1. Si hopping along O-Si⁴⁺-O at a Si(001)/SiO2 interface, model A (around 8: Si-O-Si 134° and 125°) at +0.7% strain: PET-MAD (a learned potential) formation energy relative to the atom in crystalline Si 4.30 eV, energy change in the hop -0.730 eV